{"formula": "LaYRh2Ge4", "sg": "C2/m", "case": "neutral Ge interstitial, 32-atom cell", "xc": "HSE06", "DOS near EF (about ±0.4 eV) [states/eV per atom]": 0.255}
{"formula": "HfSe4Te", "sg": "C2/m, #12", "case": "nanosheet, N = 3 layers", "xc": "LDA", "VBM depth below vacuum [eV]": 5.7}
{"formula": "LaNi2GeN", "sg": "C2/c", "xc": "PBEsol", "DOS near EF (about ±0.4 eV) [states/eV per atom]": 0.653}
{"formula": "Cd3SSeTe", "sg": "Cc", "case": "(010) surface, 11.3 Å film", "xc": "HSE06", "mean NN distance [angstrom]": 2.583, "film thickness t from the outermost nuclear positions [angstrom]": 9.758, "minimum distance between any two atoms [angstrom]": 2.430}